1. the reaction Rh(MeCp)(chd)* → Rh(cyclo[C(CH2)CHCHCHCH])(chd)* + H* on Rh(111) precovered with 10.2 H per nm², 1.57 nm² cell, chd: 1,3-cyclohexadiene: harmonic transition-state theory on r2SCAN+rVV10//rev-vdW-DF2 (remark: the same calculation in rev-vdW-DF2 missed its lab check on clean surfaces' barriers; any barrier to entering the layer is left out; the slab's lower magnetic state isn't used; may be too fast, as any rise to the separated fragments isn't counted) log10 of the probability of reaction per impinging gas molecule at 300 °C, provided the layer does not block it 0.0
2. the reaction CH3CH2I* → CH3CHI* + H* on Mo(110) precovered with 2.3 (Cp) per nm², 1.75 nm² cell: harmonic transition-state theory on r2SCAN+rVV10//rev-vdW-DF2 (remark: the same calculation in rev-vdW-DF2 missed its lab check on clean surfaces' barriers; any barrier to entering the layer is left out; only an estimate, as no saddle converged; may be too fast, as any rise to the separated fragments isn't counted; a reactant or product has no intact minimum; further bonds break past the saddle) log10 of the probability of reaction per impinging gas molecule at 300 °C, provided the layer does not block it 0.0